{"formula": "Cs3Er2YS6", "sg": "C2/m", "xc": "r2SCAN+rVV10", "effective hole mass parallel to b [mₑ]": 0.70, "effective hole mass parallel to a [mₑ]": 0.70, "effective mass of holes along c* [mₑ]": 4.9}
{"formula": "PaBrCl4", "sg": "Pnnm", "xc": "r2SCAN+rVV10", "hole mass parallel to the c-axis [mₑ]": 3.4, "effective hole mass parallel to a [mₑ]": 5.9, "effective hole mass parallel to b [mₑ]": 8.4}